DFT results

- Ti3TaIn2 (P-3m1), (11-20) surface, 9.3 Å film: GGA-PBEsol work function φ 4.6 eV
- Ba2CdBi2 (Cmc21), (100) surface, 10.0 Å film: vdW-DF3-opt2 E_vac − E_VBM 3.8 eV
- tetragonal La2Pd2Bi (P4/mbm, #127): HISS DOS within ~0.4 eV of E_F 0.475 states/eV per atom
- tetragonal Zr2PdZn2 (P4/mbm, #127), neutral Zn antisite on the Pd site (Zn_Pd), 30-atom simulation cell, with respect to the elemental phases: r²SCAN+SOC (remark: doubtful: it includes the strain energy of another functional's geometry) ΔE_f 0.7 eV
- orthorhombic ordered Mg0.5Zn0.5Se (010) (Pmc21, #26), d_slab = 14.2 Å: HSE E_vac − E_VBM 6.5 eV
- KB2BiO6 (P-1): GGA-PBEsol average volume per atom 14 Å^3/atom
- orthorhombic Sr2IrAuIn4 (Amm2, #38), neutral Au vacancy (V_Au), 32-atom simulation cell, with respect to the elemental phases: r²SCAN+D3(BJ)+SOC (remark: doubtful: it includes the strain energy of another functional's geometry) ΔE_f 1.8 eV
- W4ZrTiMo2S16 (Amm2): OFR2 DOS within ~0.4 eV of E_F 0.273 states/eV per atom
- hexagonal BaCuSn (P-6m2, #187), neutral interstitial Sn (Sn_i), 24-atom supercell: BEEF-vdW DOS within ~0.4 eV of E_F 0.586 states/eV per atom
- trigonal AuInSb (P3m1, #156), neutral Au vacancy (V_Au), 27-atom supercell: LDA DOS within ~0.4 eV of E_F 0.501 states/eV per atom
- cubic ScIrNiIn (F-43m, #216), neutral Sc antisite on the Ir site (Sc_Ir), 32-atom supercell: r²SCAN mean radial shift ⟨Δr⟩ of the defect's first neighbours (negative if inward) 0.112 Å, max. displacement of host atoms 0.142 Å
- K3Cu3As2 (R-3m), neutral Cu-on-As antisite, 32-atom cell, from the pure elements: r²SCAN ΔE_f 3.5 eV
- cubic manganese aluminum (MnAl) (Pm-3m, #221), substitutional Pd impurity at the Al site (Pd_Al), substituted fraction x = 1/16: r²SCAN-L DOS within ~0.4 eV of E_F 0.718 states/eV per atom, spin polarization ratio near the Fermi energy -29.87 %, net spin magnetic moment per cell 47.84 μB, largest local magnetic moment (spin contribution) 3.213 μB
- Ru3OsTe4Se4 (C2/m): PET-MAD-S 1.6 (machine-learned potential) ΔE_f -0.3 eV atom⁻¹
- Ti3MoCo2Si3 (Amm2), (010) surface, 21.5 Å film: LDA (remark: doubtful: it includes the strain energy of another functional's geometry) surface energy per unit area 3.0 J/m2
- hexagonal Ta4GaGeC2 (P-6m2, #187): SOGGA (remark: doubtful: it includes the strain energy of another functional's geometry) ΔE_f -0.6 eV atom⁻¹
- tetragonal Ni5Pt4 (I4/mmm, #139): GGA-PBEsol ΔE_f -0.1 eV atom⁻¹
- hexagonal BaIrGa2 (P63/mmc, #194): HSEsol DOS within ~0.4 eV of E_F 0.568 states/eV per atom
- orthorhombic Al5NP3As (Imm2, #44): PET-OMat-S (machine-learned potential) compression modulus 90 GPa
- trigonal Li2PdBr6 (P-31m, #162): r²SCAN (remark: doubtful: it includes the strain energy of another functional's geometry) ΔE_f -1.1 eV atom⁻¹
- Al2C (P63/mmc): rVV10 DOS within ~0.2 eV of E_F 0.045 states/eV per atom
- monoclinic Sr3Hg2SnGe (C2/c, #15): LDA DOS within ~0.4 eV of E_F 0.564 states/eV per atom
- tetragonal Y3Au2Zn (110) (P4/mmm, #123), d_slab = 12.6 Å: HSEsol work function φ 3.5 eV
- cubic ZrTi3N (Pm-3m, #221), neutral Zr antisite on the Ti site (Zr_Ti), 40-atom simulation cell, with respect to the elemental phases: r²SCAN ΔE_f 0.2 eV